First-principles data

| crystal | symmetry | method | theoretical band gap [eV] |
|---|---|---|---|
| Mg5ZnO6 | P-3m1 | DFT-LDA | 3.73 |